Simulation summary

GGA-PBEsol predicts that an isolated sheet of ordered As<sub>2</sub>S<sub>1.5</sub>Te<sub>1.5</sub> (remark: doubtful) has an IP of 5.9 eV. AM05 predicts that Ge1 Ta1 [P6<sub>3</sub>/mmc, #194] has a density of states N(E) averaged over approximately E<sub>F</sub> ± 0.2 eV of 0.500 states/eV per atom and an avg. Fermi velocity v<sub>F</sub> of 5.589 10⁵ m/s. r2SCAN meta-GGA gives Ge2 Y1 [I4<sub>1</sub>/amd, #141] ((001) biaxial strain, ε = -2%) a lattice strain perpendicular to the (001) planes of 1.473 %. SevenNet-l3i5 (machine-learned potential) gives Ag4 Pd7 [C2/m, #12] (remark: without LO-TO splitting) a highest Γ-point phonon frequency of 183 cm-1.